According to HSE06, the (100) facet of Ag8Ge (I4/mmm, no. 139) (12.9 Å thin film) (remark: doubtful: it includes the strain energy of another functional's geometry) has a surface energy of 0.9 J/m2. At the MS1 level, the (100) facet of Ni2CuIn (I4/mmm, no. 139) (5.8 Å thin film) (remark: doubtful: it includes the strain energy of another functional's geometry) shows a surface energy of 1.6 J/m2. According to r²SCAN, the (100) facet of Ta4Ir (I4/m, no. 87) (3.6 Å thin film) has a surface energy of 2.8 J/m2. According to PBEsol, the (10-10) surface of MnNi3Zn2 (P-3m1) (7.0 Å film) has a surface energy of 2.1 J/m2. According to LDA, the (101) facet of Au4Cu (I4/mmm, no. 139) (8.5 Å thin film) (remark: doubtful: it includes the strain energy of another functional's geometry) has a surface energy of 1.8 J/m2. As measured, Cu0.2Au0.8 (alloy) has a mean surface energy of 1.14 J/m² (1123 K). According to MACE-MPA-0 (machine-learned potential), the (010) facet of HfFeB4 (Cmmm, no. 65) (9.0 Å thin film) has a surface energy of 2.7 J/m2. According to PBEsol, the (010) facet of RhCoCuAl3 (Amm2, no. 38) (10.4 Å thin film) has a surface energy of 1.7 J/m2. According to MACE-MPA-0 (machine-learned potential), the (001) facet of Sr2Rh3Sb4 (Fmmm, no. 69) (6.6 Å thin film) has a surface energy of 0.2 J/m2. At the r2SCAN+rVV10 level, the (110) facet of CrRu5Al4 (P4/mmm, no. 123) (8.4 Å thin film) (remark: doubtful: it includes the strain energy of another functional's geometry) shows a surface energy of 2.8 J/m2. At the PBEsol level, the (11-20) facet of LaMnSbO6 (P312, no. 149) (5.1 Å thin film) shows a surface energy of 1.1 J/m2. According to vdW-DF2, the (010) facet of LaO2 (P-1, no. 2) (12.7 Å thin film) (remark: doubtful: it includes the strain energy of another functional's geometry) has a surface energy of 0.8 J/m2. At the HISS+SOC level, the (111) facet of antifluorite potassium hexabromoiridate(IV) (5.9 Å thin film) (remark: doubtful: it includes the strain energy of another functional's geometry) shows a surface energy of 0.1 J/m2.